Calculated properties

Li₂Ga₂Al [#166] by DFT-r2SCAN → width of the energy window where the principal components of Re ε differ in sign 0.00 eV, chroma C* 5, CIELAB lightness 88, CIELAB a* -3, CIELAB b* 4, minimum ħω_p over polarizations 6.34 eV
Zr₃Be₂C₄ [#166] by r²SCAN+rVV10 → width of the energy window where the principal components of Re ε differ in sign 0.00 eV, chroma C* 3, CIELAB lightness 67, CIELAB a* 1, CIELAB b* 2, minimum ħω_p over polarizations 2.89 eV
NiCu₃Be₄ [#229] by DFT-r2SCAN → width of the energy window where the principal components of Re ε differ in sign 0.00 eV, chroma C* 9, CIELAB lightness 87, CIELAB a* 6, CIELAB b* 7, minimum ħω_p over polarizations 8.36 eV
Sr₃CaTl₂N₂ [#38] by DFT-r2SCAN → width of the energy window where the principal components of Re ε differ in sign 1.13 eV, chroma C* 9, CIELAB lightness 66, CIELAB a* 9, CIELAB b* -2, minimum ħω_p over polarizations 0.69 eV
fluorite-type AuGa₂ by DFT-r2SCAN → width of the energy window where the principal components of Re ε differ in sign 0.00 eV, minimum ħω_p over polarizations 7.73 eV
1T-TaS₂ by DFT-r2SCAN → width of the energy window where the principal components of Re ε differ in sign 0.50 eV, chroma C* 24, CIELAB lightness 70, CIELAB a* -3, CIELAB b* 24, minimum ħω_p over polarizations 1.44 eV
MgPt [Pm-3m] by DFT-r2SCAN → width of the energy window where the principal components of Re ε differ in sign 0.00 eV, chroma C* 1, CIELAB lightness 85, CIELAB a* -1, CIELAB b* 1, minimum ħω_p over polarizations 7.61 eV
Mg₂PdZn [#225] by DFT-r2SCAN → width of the energy window where the principal components of Re ε differ in sign 0.00 eV, chroma C* 6, CIELAB lightness 90, CIELAB a* -6, CIELAB b* -1, minimum ħω_p over polarizations 8.22 eV